DFT results

Crystal; Space group; Case; Theory; Remark; Result
eta-manganese(II) nitride; I4/mmm; -; r2SCAN; -; net spin moment 0.00 μB per atom
BiSc2O2; I4/mmm; -; PBEsol; -; "logarithmic average phonon frequency ω_log with spin-orbit coupling 6.0 meV; London penetration depth λL in the clean limit, including SOC 54 nm; clean-limit coherence length with SOC 2766 nm; λ⟨ω²⟩ with SOC 83 meV²"
rock-salt lead selenide; -; wavelength: 850, thickness: 600, diameter: 5, bias: 1.2, gap: HSE06, bands: hse06, shift: 0.11; HSE06, with r²SCAN's spin-orbit correction and a shift set by hand; with an input set by hand; computed band gap energy Eg of the photodiode material 0.28 eV
AgCd2InS4; Pmn2_1; bands: hse06, direction: fastest, kelvin: 300, field: 100, length: 50; ensemble Monte Carlo (on r²SCAN's valleys corrected by HSE06); -; "maximum of the electron velocity–field curve 2.00 10⁷ cm/s; field E at which electron vd reaches 90% of v_max 38 kV/cm; electric field at peak electron drift velocity 50 kV/cm; percentage fall in electron velocity from its maximum on doubling the field 34 %; electron drift velocity under an applied field of 100 kV/cm 1.32 10⁷ cm/s; ensemble-averaged electron energy at a field strength of 100 kV/cm 1.058 eV"